| Crystal | Space group | System | Theory | Remark | Result |
|---|---|---|---|---|---|
| BaRhZn2 | No. 166 | - | r2SCAN | - | volume 23.5 Å³/atom |
| ordered Sn0.375Si0.125Ge0.5 | No. 25 | at 6 GPa | HSE06 | - | volume 24.7 Å³/atom |
| ordered AlAs0.6Sb0.4 | No. 44 | +3% biaxial strain in the (001) plane, other dimensions held | HSE06 | - | calculated smallest direct gap 1.546 eV |
| ZrWSSe3 | No. 156 | - | GFN1-xTB (tight binding) | doubtful: it relaxed to a cell whose proportions differ from the given one's by over 8% | lowest optical phonon at the zone centre (negative if imaginary) 19.03 cm⁻¹ |